Q: What does HSE06 (relaxed in HSE06) give for N_O in a-InGaZnO₄ (cooling rate 3 K/ps) (at the position of a host O atom formerly bound to Ga (1.89 Å), Ga (1.89 Å) and Ga (1.92 Å)) (remark: a learned potential made the glass; not checked against measurements, and a related check on crystals missed; one site in one model; includes a lasting rearrangement of the glass)?
A: The transition level below conduction band (+1/0) is 0.51 eV, the transition level below conduction band (0/-1) is 1.14 eV, the transition level above valence band (+1/-1) is 1.76 eV, the transition level above valence band (+1/0) is 2.08 eV and the transition level above valence band (0/-1) is 1.44 eV.

Task: estimate the DFT-r2SCAN result for molecular O₂ trapped interstitially in an amorphous In/Ga/Zn oxide, In:Ga:Zn = 4:2:3 (at a site beside a void where it rests at charge -1 as a superoxide ion, with O bonded to Zn at 2.10 Å, Zn at 2.17 Å, and O bonded to Zn at 2.05 Å, Zn at 2.48 Å) (remark: a learned potential made the glass; not checked against measurements, and a related check on crystals missed; one site in one model; includes a lasting rearrangement of the glass; in a larger cell the conduction band may take its electrons).
Answer: transition level below conduction band (-1/-2) 0.10 eV

Task: estimate the DFT-HSE06 result for a-In₂O₃:H_i (180-atom cell, configuration 2) (remark: a learned potential made the glass; not checked against measurements; the RPA puts such levels lower in energy).
Answer: transition level below conduction band (+1/-1, between each charge's most stable site, counting only the hydride at -1) -1.47 eV and transition level below conduction band (+1/-1, between each charge's most stable site) -1.22 eV

Task: estimate the DD-PBE0 result for amorphous indium gallium zinc oxide (In:Ga:Zn = 1:3:2 in atomic ratio) with interstitial oxygen (site with a peroxo group for q = 0, binding Ga (1.92 Å) and Zn (2.12 Å) through one O, Ga (1.89 Å) and Zn (2.00 Å) through the other) (remark: a learned potential made the glass; not checked against measurements, and a related check on crystals missed; a single hole may be bound too weakly; one site in one model).
Answer: transition level below conduction band (0/-1) 1.19 eV, transition level below conduction band (-1/-2) 1.96 eV, transition level above valence band (0/-1) 2.77 eV and transition level above valence band (-1/-2) 2.00 eV

Task: estimate the HISS result for an interstitial O2 molecule in amorphous In-Ga-Zn oxide (In:Ga:Zn = 1:1:2) (at a site beside a void where it rests at charge 0 as a triplet O2 molecule, with O bonded to no metal, and O bonded to no metal) (remark: a learned potential made the glass; not checked against measurements, and a related check on crystals missed; one site in one model).
Answer: transition level below conduction band (0/-2) 0.77 eV, transition level below conduction band (0/-1) 0.71 eV and transition level below conduction band (-1/-2) 0.83 eV

Q: What does DD-PBE0 give for O at an interstitial site in amorphous In-Ga oxide (In:Ga = 2:1 at. ratio) (site hosting a peroxo group at defect charge 0, one O bound to two In (2.12, 2.19 Å) and the other to three In (2.22, 2.25, 2.35 Å)) (remark: a learned potential made the glass; not checked against measurements, and a related check on crystals missed; a single hole may be bound too weakly; one site in one model)?
A: The transition level below conduction band (0/-1) is 0.37 eV, the transition level below conduction band (-1/-2) is 1.80 eV, the transition level above valence band (0/-1) is 2.94 eV and the transition level above valence band (-1/-2) is 1.51 eV.

Task: estimate the HISS result for amorphous indium gallium zinc oxide (In:Ga:Zn = 1:3:6 in atomic ratio) with interstitial hydrogen (mean of the values at the individual sites) (remark: a learned potential made the glass; not checked against measurements).
Answer: transition level below conduction band (+1/-1, counting only the hydride at -1) -0.25 eV

Task: estimate the DFT-HSE06 result for the N dopant at the O site of amorphous Ga-Zn-O with cation ratio Ga:Zn = 5:1 (O site, originally CN = 3 with r(O–Ga) = 1.81, 1.84 Å and r(O–Zn) = 2.08 Å) (remark: a learned potential made the glass; not checked against measurements, and a related check on crystals missed; a single hole may be bound too weakly; one site in one model).
Answer: transition level below conduction band (+1/0) 1.81 eV, transition level below conduction band (0/-1) 1.48 eV, transition level above valence band (+1/0) 1.56 eV and transition level above valence band (0/-1) 1.89 eV

Task: estimate the DD-PBE0 result for self-trapped holes (a peroxide at charge +2) in amorphous In-Ga-Zn oxide (In:Ga:Zn = 2:1:3) (on atoms within a few Å of an O site at the top of the valence band, originally bonded to Zn at 1.93 Å, In at 2.04 Å, In at 2.07 Å) (remark: a learned potential made the glass; not checked against measurements, and a related check on crystals missed; a single hole may be bound too weakly; one site in one model).
Answer: transition level below conduction band (+2/+1) 1.68 eV, transition level below conduction band (+1/0) 1.97 eV, transition level above valence band (+2/+1) 1.37 eV and transition level above valence band (+1/0) 1.08 eV

Task: estimate the DFT-r2SCAN result for the F dopant at the O site of amorphous In-Zn-O with cation ratio In:Zn = 1:5 (at an O site with original bond lengths of 2.02, 2.04 and 2.05 Å (Zn–O) and 2.30 Å (In–O)) (remark: a learned potential made the glass; not checked against measurements; one site in one model; the ion has left its site, so it's more like an interstitial near a neutral vacancy; in a larger cell the conduction band may take its electrons).
Answer: transition level below conduction band (+1/-1) -0.95 eV

Q: What does DFT-r2SCAN give for H at an interstitial site in amorphous In-Ga oxide (In:Ga = 3:1 at. ratio) (180-atom cell, configuration 8) (remark: a learned potential made the glass; not checked against measurements; the RPA puts such levels lower in energy; the trap may ionise in a larger cell)?
A: The transition level below conduction band (+1/-1, between each charge's most stable site) is -1.02 eV.

Task: estimate the HSE06 (relaxed in HSE06) result for molecular O₂ trapped interstitially in an amorphous In/Ga/Zn oxide, In:Ga:Zn = 1:4:1 (site next to a void, relaxing at q = 0 to triplet O₂ with no O–metal bonds) (remark: a learned potential made the glass; not checked against measurements, and a related check on crystals missed; one site in one model).
Answer: transition level below conduction band (0/-2) 0.73 eV, transition level below conduction band (0/-1) 0.96 eV and transition level below conduction band (-1/-2) 0.50 eV

Q: What does HISS give for the nitrogen-on-oxygen substitutional defect in amorphous indium-gallium-zinc oxide (In:Ga:Zn molar ratio of 3:1:1) (oxygen site, original nearest neighbors: Ga 2.00 Å, In 2.19 Å, In 2.32 Å, In 2.34 Å) (remark: a learned potential made the glass; not checked against measurements, and a related check on crystals missed; a single hole may be bound too weakly; one site in one model)?
A: The transition level below conduction band (+1/0) is 1.10 eV, the transition level below conduction band (0/-1) is 1.16 eV, the transition level above valence band (+1/0) is 2.20 eV and the transition level above valence band (0/-1) is 2.14 eV.

Task: estimate the DD-PBE0 result for the nitrogen-on-oxygen substitutional defect in amorphous indium-gallium-zinc oxide (In:Ga:Zn molar ratio of 2:1:1) (first shell of the O site before the defect is introduced: Ga at 1.87 Å, In at 2.05 and 2.14 Å) (remark: a learned potential made the glass; not checked against measurements, and a related check on crystals missed; one site in one model).
Answer: transition level below conduction band (+1/-1) 1.21 eV and transition level above valence band (+1/-1) 1.77 eV

Q: What does DFT-r2SCAN give for the Cl dopant at the O site of amorphous Ga-Zn-O with cation ratio Ga:Zn = 1:1 (O site, originally CN = 3 with r(O–Ga) = 1.84, 1.86 Å and r(O–Zn) = 1.94 Å) (remark: a learned potential made the glass; not checked against measurements; one site in one model; includes a lasting rearrangement of the glass)?
A: The transition level below conduction band (+1/-1) is -0.46 eV.

Task: estimate the HISS result for O at an interstitial site in amorphous In-Ga oxide (In:Ga = 1:1 at. ratio) (at a site where it rests at charge 0 as a peroxide ion, with O bonded to In at 2.24 Å, In at 2.39 Å, In at 2.63 Å, and O bonded to In at 2.13 Å, In at 2.17 Å, Ga at 2.34 Å) (remark: a learned potential made the glass; not checked against measurements, and a related check on crystals missed; a single hole may be bound too weakly; one site in one model; a lower form of another sort isn't counted).
Answer: transition level below conduction band (0/-1) 0.79 eV, transition level below conduction band (-1/-2) 2.13 eV, transition level above valence band (0/-1) 2.78 eV and transition level above valence band (-1/-2) 1.44 eV